Sc₆Hf₃C₈ (P3̄1m, #162) / r2SCAN / cell volume per atom 13.6 Å³ per atom